## ordered SnSe0.75Te0.25, isolated sheet, +0.75% in-plane biaxial strain
MACE-MPA-0 (machine-learned potential) results
ΔE vs. the undeformed cell: 0.809 meV/atom
mean in-plane 2D stress (positive = tensile): 0.350 N/m

## orthorhombic IrCo5Al2 (#38)
r²SCAN results
DOS within ~0.2 eV of E_F: 0.882 states/eV per atom
spin polarisation near the Fermi level: -66.30 %
maximum local spin moment: 1.809 μ_B